Ni4Al (Imma), (001)-oriented surface, slab thickness = 17.8 Å by r2SCAN meta-GGA → surface energy 2.27 J/m²
KNa2Au3P2 (R-3m), neutral phosphorus vacancy defect (Vac_{P}), 32 atoms per supercell by r2SCAN meta-GGA → mean outward shift of the defect site's first shell of neighbours 0.141 Å, largest shift of a host atom 0.351 Å
Cd3SeTe2 (P-4m2), bismuth at the tellurium position (Bi_{Te}) (site 2 of 3), 1/8 substitution by r2SCAN meta-GGA → lattice constant a 4.500 Å, lattice constant c 19.65 Å, mean distance from the doped site to its 4 nearest neighbours 2.861 Å, change in volume per atom 0.474 %
FeIr3 (P4/mmm), Pb substituting for Ir (site 2 of 2), 1 in 24 by r2SCAN meta-GGA → density of states within about 0.4 eV of the Fermi level 0.890 states/eV per atom, spin polarisation near the Fermi level -1.79 %, largest spin moment on one atom 3.283 μB